Calculated properties

| Crystal | Space group | Theory | Remark | Reciprocal of the direction-averaged inverse hole effective mass [m0] |
|---|---|---|---|---|
| Rb2K2OBr2 | I4/mmm | LDA | doubtful | 1.313 |